Task: estimate the a collision-limit estimate on PBE0-D3(BJ) result for the gas-phase reaction ZrCl3(hmds) → ZrCl3 + hmds (hmds: bis(trimethylsilyl)amido) (remark: not checked against measurements).
Answer: log10 of an upper bound on the high-pressure rate constant in s⁻¹ at 200 °C -28.2, log10 of an upper bound on the high-pressure rate constant in s⁻¹ at 300 °C -19.7 and log10 of an upper bound on the high-pressure rate constant in s⁻¹ at 400 °C -13.7

Q: What does r2SCAN+rVV10 give for the reaction HfI* + 3 F* → HfF3I(g) at the added Hf atom (originally bonded to 6 F) on HfF$_{4}$(100) with one added HfF$_{4}$ unit (surface area of 1.52 nm² per cell) (remark: not checked against measurements)?
A: The desorption energy of the volatile etch product is 2.03 eV.